Calculated properties

We ran transition-state theory on RPBE//r2SCAN+rVV10 on the etch step (*N)SiF3 + HF(g) + H2O(g) → *NH + H2O(g) + SiF4(g) (HF breaking the last Si-N back bond, with H2O as the proton's relay; once the site has reacted with 2 HF; the site also has a dative bond) on Si3N4(0001) (β phase) covered by NH2 at 6.0 per nm² and NH at 6.0 per nm² (lateral cell area of 1.50 nm²) (remark: r2SCAN+rVV10 missed its lab check on barriers; the reference surface relaxed to a lower form) and found that its log10 of the unimolecular rate constant in s⁻¹ at 25 °C, adsorbed state to transition state is -5.9, its log10 of the unimolecular rate constant in s⁻¹ at 250 °C, adsorbed state to transition state is 2.1 and its log10 of the unimolecular rate constant in s⁻¹ at 600 °C, adsorbed state to transition state is 6.4.

We ran transition-state theory on rev-vdW-DF2//r2SCAN+rVV10 on the reaction GeH3C4H9(g) → GeH2C4H9* + H* (dissociative adsorption; GeH2C4H9 goes to the Ge adatom and H to the Ge rest atom) at an adatom and the nearest rest atom (bare Ge and bare Ge) on clean Ge(111)-2×2 with adatoms (1.66 nm² cell) (remark: r2SCAN+rVV10 missed its lab check on barriers) and found that its log10 of the rate coefficient in s⁻¹ for crossing the barrier out of the adsorbed state at 300 °C is 4.5, its log10 of the rate coefficient in s⁻¹ for crossing the barrier out of the adsorbed state at 400 °C is 5.7 and its log10 of the rate coefficient in s⁻¹ for crossing the barrier out of the adsorbed state at 500 °C is 6.5.

We ran transition-state theory on RPBE//r2SCAN+rVV10 on the ligand transfer O* + WOF4 → O-WOF3* + F*, which hands F to a top Zn atom (originally bonded to 3 O) on clean w-ZnO(10-10) (lateral cell area of 1.34 nm²) (remark: not checked against measurements; a higher saddle may lie on the way) and found that its log10 of the unimolecular rate constant in s⁻¹ at 150 °C, adsorbed state to transition state is 7.2, its log10 of the unimolecular rate constant in s⁻¹ at 250 °C, adsorbed state to transition state is 8.3 and its log10 of the unimolecular rate constant in s⁻¹ at 350 °C, adsorbed state to transition state is 9.0.

When the reaction CH3* + H* → CH4(g) (recombinative desorption) at two top atoms that face each other across a trough (Ge-CH3 and Ge-H) on otherwise H-covered Si(110) (1.25 nm² cell) is calculated with transition-state theory on HSE06-D3(BJ)//r2SCAN+rVV10 with a CCSD(T) cluster correction (remark: r2SCAN+rVV10 missed its lab check on barriers; a state with two lone dangling bonds may have a lower, spin-polarized form), the lg(k/s⁻¹), path start → TS, at 400 °C is -7.4, the lg(k/s⁻¹), path start → TS, at 600 °C is -2.7, the lg(k/s⁻¹), path start → TS, at 800 °C is 0.3 and the lg(k/s⁻¹), path start → TS, at 1000 °C is 2.3.

We ran transition-state theory on HSE06-D3(BJ)//r2SCAN+rVV10 with a ωB97M-V cluster correction on the reaction O-SiHMe2* + NH3 → O-SiMe2(NH2)* + H2 (co-reactant's ligand exchange; following O-H* + SiH2Me2 → O-SiHMe2* + H2; the grafted Si is bonded to one O of the surface) on (101)-oriented alpha-cristobalite SiO2 with a silanol number of 4.9 OH/nm2 (all single silanols) (periodic cell with a 1.63 nm² cross section) (remark: r2SCAN+rVV10 missed its lab check on barriers) and found that its common logarithm of the rate coefficient in s⁻¹ for reaction from the adsorbed state at T = 300 °C is -2.1 and its common logarithm of the rate coefficient in s⁻¹ for reaction from the adsorbed state at T = 400 °C is -0.3.

We ran transition-state theory on rev-vdW-DF2//r2SCAN+rVV10 on the reaction PH2C(CH3)3(g) → PHC(CH3)3* + H* (dissociative adsorption) at two atoms of one trimer (bare As and bare As) on InAs (111)B (clean, 2x2 reconstruction) (1.92 nm² slab cell) (remark: r2SCAN+rVV10 missed its lab check on barriers; a lower path may exist) and found that its log10 of the rate coefficient in s⁻¹ for crossing the barrier out of the adsorbed state at 400 °C is 3.5, its log10 of the rate coefficient in s⁻¹ for crossing the barrier out of the adsorbed state at 550 °C is 5.2 and its log10 of the rate coefficient in s⁻¹ for crossing the barrier out of the adsorbed state at 700 °C is 6.5.

When the reaction O-H* + O-AlMe(OiPr)* → (O)2Al(OiPr)* + CH4 (later ligand exchange; following O-H* + AlMe2(OiPr) → O-AlMe(OiPr)* + CH4; the grafted Al is bonded to one O and one OH of the surface) on amorphous Ta2O5 with 4.7 OH/nm² (1.27 nm² slab cell) is calculated with transition-state theory on HSE06-D3(BJ)//r2SCAN+rVV10 (remark: r2SCAN+rVV10 missed its lab check on barriers; may be largely strain; one patch of a glass that a learned potential made), the log10 of k in 1/s for the activated step at a temperature of 100 °C is 0.7, the log10 of k in 1/s for the activated step at a temperature of 200 °C is 3.2, the log10 of k in 1/s for the activated step at a temperature of 300 °C is 4.8 and the log10 of k in 1/s for the activated step at a temperature of 400 °C is 5.9.

When the reaction N-H* + AlCl3 → N-AlCl2* + HCl (first ligand exchange) on NH-terminated TiN(111) with NH at every N site of the next layer (0.93 nm² slab cell) is calculated with transition-state theory on RPBE//r2SCAN+rVV10 (remark: r2SCAN+rVV10 missed its lab check on barriers), the log10 of the rate coefficient in s⁻¹ for crossing the barrier out of the adsorbed state at 100 °C is 0.8, the log10 of the rate coefficient in s⁻¹ for crossing the barrier out of the adsorbed state at 200 °C is 3.3, the log10 of the rate coefficient in s⁻¹ for crossing the barrier out of the adsorbed state at 300 °C is 4.9 and the log10 of the rate coefficient in s⁻¹ for crossing the barrier out of the adsorbed state at 400 °C is 6.1.